Simulation summary

PBEsol run on Ga5Al2SbAs6 (R3m), +2% uniaxial strain along [11-20] finished: mean atomic volume = 24 Å³ per atom
PBEsol run on MoW3GeSi7 (P4mm) finished: second-order elastic constant C33 = 520.6 GPa, second-order elastic constant C44 = 202.9 GPa, ν_H = 0.170, polycrystalline longitudinal elastic wave velocity v_l = 7.120 km s⁻¹, aggregate shear-wave velocity V_S = 4.490 km s⁻¹, Debye temperature from elastic wave velocities = 617.4 K
r2SCAN+SOC run on SrCa3Zn6Ga2 (R3m) finished: mean atomic volume = 20 Å³ per atom
HSE06 run on Be3Hg4Se2Te5 (R3m) finished: electron effective mass = 0.07 m_0
r2SCAN run on CdBe2Mg3Te6 (Cm) finished: heat of formation = -0.7 eV per atom
MACE-MPA-0 (machine-learned potential) run on AlMn4Nb (F-43m) finished: polycrystalline longitudinal elastic wave velocity v_l = 6.398 km s⁻¹, aggregate shear-wave velocity V_S = 3.240 km s⁻¹, Debye temperature from elastic wave velocities = 463.4 K
SOGGA run on SnRbKCl6 (P3m1) finished: heat of formation = -1.5 eV per atom
r2SCAN run on Ba3Ca (P4/mmm), on the lattice of Ba3Sr finished: (ρλ)_c = 39.82 10⁻¹⁶ Ω m²
LDA run on Cu2CrS4 (P-42m), +2% biaxial strain in the (001) plane finished: wavenumber of the lowest-lying optical phonon at the Brillouin zone centre (negative if imaginary) = 93.58 cm-1
PBEsol run on VTiC2 (P4/mmm) finished: polycrystalline longitudinal elastic wave velocity v_l = 10.23 km s⁻¹, aggregate shear-wave velocity V_S = 6.183 km s⁻¹, Debye temperature from elastic wave velocities = 968.2 K
SevenNet-l3i5 (machine-learned potential) run on Pt4Ir (I4/m) finished: heat of formation = 0.0 eV per atom
MACE-MPA-0 (machine-learned potential) run on YLa2Mg (P4mm) (remark: without LO-TO splitting) finished: highest phonon wavenumber at q = 0 (without LO–TO splitting) = 197 cm-1